Calculated properties

Calculations on the gas-phase ion-pair formation e⁻ + HNO3 → NO2⁺ + OH⁻ + e⁻ (parent molecule: nitric acid) with PBE0-D3(BJ)//ωB97X-D3(BJ) (remark: not checked against measurements) yield a thermochemical threshold at 0 K of 10.19 eV. Calculations on Sc-doped wurtzite GaN with Sc on 50% of cation sites (σ = 0, single SQS configuration, Ga₂₄Sc₂₄N₄₈) with r2SCAN+rVV10 yield an effective CN of Ga of 4.0, a mean bond distance of Ga to its bonded neighbours of 1.966 Å, an effective CN of Sc of 4.0, a mean bond distance of Sc to its bonded neighbours of 2.087 Å, an effective CN of N of 3.9 and a mean bond distance of N to its bonded neighbours of 2.018 Å. With r2SCAN, we obtain for an O atom (bonded to 3 In; 2.92 Å from the defect) at interstitial H (charge -1; as H on metal; nearest metals In at 1.8 Å, In at 2.3 Å, In at 2.4 Å, Zn at 2.7 Å and In at 3.4 Å) in a-InGaZnO (In:Ga:Zn = 5:1:3) (remark: not checked against measurements; a learned potential made the glass; usually not the lowest form at this charge; includes a lasting rearrangement of the glass; without the cell's charged background, about 0.2 eV higher per unit of positive charge; with the core hole its sign may differ) an O 1s binding energy shift without final-state effects, relative to the O average in the defect-free film of -0.33 eV and an initial-state O 1s core-level shift (CLS) from the same atom's binding energy in the pristine structure of 0.04 eV. With LDA on r2SCAN geometries, we obtain for the (111) CTB in cubic gallium monophosphide [F4̄3m, No. 216] (rotational twin, 3% compressive strain normal to the plane, including the work against the corresponding constant stress) (remark: not checked against measurements) a fault energy per unit area of 27.0 mJ/m². Calculations on the reaction Hf-O + HBr → Hf-Br + H-O of one molecule with one Hf-O bond in non-crystalline HfO₂ (for a single typical 2.21 Å bond, target Hf 6-fold coordinated by O, leaving O 4-fold by Hf at 92°, 97° and 121° to the bond) with r2SCAN on r2SCAN+rVV10 geometries (remark: the same calculation in r2SCAN+rVV10 missed its lab check on reaction energies; a learned potential made the glass; other bonds change too; the search is unsure in glasses with a metal; the molecule falls apart with no barrier; includes a lasting rearrangement of the glass) yield a reaction energy relative to the gas-phase molecule and the pristine glass (negative = exothermic) of 1.97 eV. With transition-state theory on rev-vdW-DF2//r2SCAN+rVV10, we obtain for the etch step (*O)3Si(OCH3) + HF(g) + H2O(g) → (*O)3SiF + CH3OH(g) + H2O(g) (HF replacing OCH3, with H2O as the proton's relay) on OH-terminated SiO₂(101) (α-cristobalite, single silanols, 4.9 OH nm⁻²) (periodic slab with a lateral area of 1.63 nm²) (remark: r2SCAN+rVV10 missed its lab check on barriers) a log₁₀[k(25 °C)/s⁻¹] for reaction from the adsorbed complex of -8.6, a log₁₀[k(250 °C)/s⁻¹] for reaction from the adsorbed complex of -0.3 and a log₁₀[k(600 °C)/s⁻¹] for reaction from the adsorbed complex of 4.0. With scalar-relativistic CCSD(T), we obtain for a single gas-phase pair of neutral P and Mo atoms (lowest-lying state found, measured from the free-atom dissociation limit) (remark: not checked against measurements; less sure, as one determinant describes the pair poorly) an interatomic potential at 1.1 Å of 68.95 eV. Calculations on the reaction O(surface) + 1/2 S2(g) → S(surface) + 1/2 O2(g) on initially bare amorphous InGaZnO4, after replacing 1.7 O per nm² by S (1.16 nm² cell) with r2SCAN+rVV10 (remark: not checked against measurements; one patch of a glass that a learned potential made) yield a coverage-averaged reaction energy, 0 → this coverage of 0.28 eV. With HSE06, we obtain for a Fe-on-Si substitution (FeSi) in sinoite (disilicon dinitride oxide) (charge +1, spin 3/2, about C1 symmetry, nucleus: N with 2 Si at 1.74 to 1.76 Å and 1 Fe at 1.80 Å, 1.8 Å from the atom with the most spin) (remark: the ground state is unsure) a ¹⁴N A-tensor eigenvalue of smallest magnitude of -1.52 MHz, a principal component of A(¹⁴N) with the second-largest magnitude of 5.13 MHz, a largest-magnitude principal component of the nitrogen-14 hyperfine interaction of -6.69 MHz and a core contribution to A_iso(¹⁴N) of -0.61 MHz. Calculations on an ordered monolayer of the alcohol C4H10O (R-OH → RO* + H*, R = butyl, H* on a surface anion) on pristine anatase TiO₂(101) (coverage 2.58 molecules nm⁻², 1 per surface cell) with rev-vdW-DF2 (remark: this kind of calculation missed its lab check; protons moved, so the layer isn't quite the equation's product) yield a monolayer height, measured from the uncoated surface's highest atom to the molecules' highest atom with H omitted of 2.8 Å. Calculations on the asymmetric 48.2° grain boundary (5 -7 1)/(-1 -1 1) (Σ15) in fcc Ir with r2SCAN yield a ΔV/A of 0.34 Å and a minimum Ir-Ir distance of 2.52 Å. Calculations on O-vacancy defect near the interface of an amorphous Al₂O₃ film on amorphous InGa₃Zn₂O₈ (z = 4.2 Å into a-Al₂O₃ (z = 0 at interface 1), bonding neighbors: 4 Al) with HSE06 (remark: one site in one model; one charge is only metastable; this method missed its lab check) yield a (+1/0) charge transition level above the a-InGa₃Zn₂O₈ VBM of 3.26 eV, a conduction band minimum of amorphous InGa₃Zn₂O₈ minus the (+1/0) charge transition level of -0.40 eV, a (+1/0) charge transition level above the a-Al₂O₃ VBM of 2.93 eV and a conduction band minimum of amorphous Al₂O₃ minus the (+1/0) charge transition level of 2.51 eV. With r2SCAN, we obtain for zinc blende AlN doped with 8.33% Y on the cation sites (σ = 0, single SQS configuration, Al₄₄Y₄N₄₈) (remark: not checked against measurements) a relative energy (wurtzite phase = 0) of 61.1 meV per formula unit. With ωB97M-V//ωB97X-D3(BJ), we obtain for the gas-phase dissociative electron attachment e⁻ + MoOCl(OiPr) → MoOCl⁻ + OiPr (remark: not checked against measurements; a ground state's spin is unsure) a thermochemical threshold at 0 K of 2.66 eV. With optB88-vdW//rev-vdW-DF2, we obtain for hexagonal Hf₅Si₃ [P6₃/mcm, No. 193] an enthalpy of formation at 298 K (harmonic approximation) of -0.673 eV per atom. Calculations on H₂O* + I* → HI* + OH* on Ni(111) with harmonic transition-state theory on RPBE//rev-vdW-DF2 yield a log10 k_fwd (s⁻¹ per site, unit coverages) at 200 °C of -7.4, a log10 k_fwd (s⁻¹ per site, unit coverages) at 300 °C of -4.1, a log10 k_fwd (s⁻¹ per site, unit coverages) at 400 °C of -1.7 and a log10 of the backward rate constant in site⁻¹ s⁻¹ at 300 °C and unit coverages of 10.8. Calculations on the homogeneous gas reaction in which HfCl₄ and AlH(CH₃)₂ swap ligands to yield HfHCl₃ and Al(CH₃)₂Cl with collision-limit rate theory on CCSD(T)//ωB97X-D3(BJ) (remark: not checked against measurements; no saddle was found, and the real rate may be far lower) yield a log10 k∞ at 100 °C (upper limit, k∞ in cm³ molecule⁻¹ s⁻¹) of -12.7, a log10 k∞ at 200 °C (upper limit, k∞ in cm³ molecule⁻¹ s⁻¹) of -11.8, a log10 k∞ at 300 °C (upper limit, k∞ in cm³ molecule⁻¹ s⁻¹) of -11.2 and a log10 k∞ at 400 °C (upper limit, k∞ in cm³ molecule⁻¹ s⁻¹) of -10.8. With one-shot HSE06 on r2SCAN+rVV10 orbitals and geometries, we obtain for a freestanding MgO thin film with (110) surfaces and 10 cation layers derived from the Fm-3m rocksalt structure (2×2 in-plane cell, uptake of 7 H₂O per face per 50 Å²) (remark: the same calculation in r2SCAN+rVV10 missed its lab check) a γ_surf (mean of both faces, relative to the crystal and free H2O at 0 K) of -0.8 J m-2 and a ΔE per adsorbed H₂O with respect to the clean film (negative when adsorption is favored) of -1.423 eV. With HSE06, we obtain for Zr5Sb3P [P63/mcm] (r2SCAN structure) a ballistic conductance per unit area across the (0001) plane of 0.423 ×10¹⁵ S/m², a ballistic conductance per unit area across the (101̄0) plane of 0.329 ×10¹⁵ S/m², a ballistic conductance per unit area across the (112̄0) plane of 0.331 ×10¹⁵ S/m² and a ballistic conductance per unit area across the (101̄1) plane of 0.394 ×10¹⁵ S/m². Calculations on wurtzite GaN with Mg on 16.7% of the cation sites and Ti on 16.7% of the cation sites ((0001) film at -2% biaxial strain, one quasi-random Ga32Mg8Ti8N48 cell) with r2SCAN (remark: not checked against measurements) yield an a of 3.170 Å and a lattice parameter c of 5.263 Å. Calculations on thermal ALD of IrAl on Al/Ir-terminated IrAl(110) from IrCl(CO)3, then Al(CH3)3, then H2 (doses: 10 Pa for 2 s then 100 Pa for 10 s then 100 Pa for 10 s, with 5 s purges) with a mean-field microkinetic model on optB88-vdW//rev-vdW-DF2 (worse than guessing on published processes) (remark: this model missed its lab check; growth from the precursor alone may be false; the model has no sink for the precursor's carbon, so any that stays limits growth; saturation is unsure, as dense layers rebuild the surface; self-limited growth, off the film's composition, with solid C favoured) yield a net Al atom uptake per ALD cycle at 300 °C of 1.6 atoms/nm² and a net Ir atom uptake per ALD cycle at 300 °C of 22 atoms/nm². Calculations on an Al atom (in C2H5Al; bonded to C, and to 4 W of the surface) of reacted AlEt3 (split into C2H5Al (on W) and 2 × C2H5 (on W)) on clean (110) surface of tungsten (θ = 0.88 nm⁻²) with r2SCAN ΔSCF on r2SCAN+rVV10 geometries (remark: not checked against measurements; other products may be lower) yield a core-level Al 2p3/2 binding-energy shift (relative to Al bonded to 3 C in gaseous AlEt3, after adding the adsorbate-free surface's work function) of -2.20 eV, an initial-state part of the Al 2p3/2 shift (relative to Al bonded to 3 C in gaseous AlEt3, after adding the adsorbate-free surface's work function) of 1.19 eV and a final-state (screening) part of the Al 2p3/2 shift (relative to Al bonded to 3 C in gaseous AlEt3, after adding the adsorbate-free surface's work function) of -3.39 eV. Calculations on the Zr vacancy on Si/Zr-terminated CrB-type ZrSi(001) (ideal cut) with PBEsol + transition-state theory with r2SCAN vibrations (remark: the same calculation in r2SCAN missed its lab check on pure metals' adatoms; uses lower magnetic states in which it wasn't relaxed; this ideal face wouldn't be stable in equilibrium) yield a log10 of the defect diffusivity along [100] in cm²/s at 300 °C of -22.9, a log10 of the surface diffusion coefficient for mass transport times layer thickness, δD_s in cm³/s, at 100 °C along [100] for the stoichiometric crystal of -51.8, a log10 of the surface diffusion coefficient for mass transport times layer thickness, δD_s in cm³/s, at 300 °C along [100] for the stoichiometric crystal of -36.8 and a log10 of the surface diffusion coefficient for mass transport times layer thickness, δD_s in cm³/s, at 400 °C along [100] for the stoichiometric crystal of -32.6. Calculations on the reaction Si-O + NH3 → Si-NH2 + H-O of one molecule with one Si-O bond in amorphous SiOCN with 11 at.% H (Si₄₀O₄₀N₁₈C₁₀H₁₄ model) (at the top of the reaction barrier for one typical 1.64 Å bond, first shell of attacked Si: 4 O, of departing O: 2 Si, starting angle at O 114°) with r2SCAN+rVV10 (remark: the glass is a bond-switching model; the search may have missed a lower form) yield a net charge on the attacked Si by Bader partitioning of 3.21 e, a QTAIM charge of the leaving O atom of -1.54 e, a q_Bader(N of the molecule) of -1.57 e and an AIM charge on the hydrogen atom being transferred of 0.62 e.